crystal & symmetry & system & functional & result \\
\hline
hexagonal Ti$_2$VC$_2$Si & P6$_3$mc, #186 & - & PET-MAD-S 1.6 (machine-learned potential) & c$_{44}$ 164.4 GPa \\
Sn4S3Se5 & Cm & - & rev-vdW-DF2 & volume per atom 25.1 Å³ per atom \\
ScInAlGaN4 & Imma & -0.8% biaxial strain in the (010) plane & PET-OMat-S (machine-learned potential) & volume per atom 10.6 Å³ per atom \\
rhombohedral SrPbAsI & R3m, #160 & - & rev-vdW-DF2 & volume per atom 34.6 Å³ per atom \\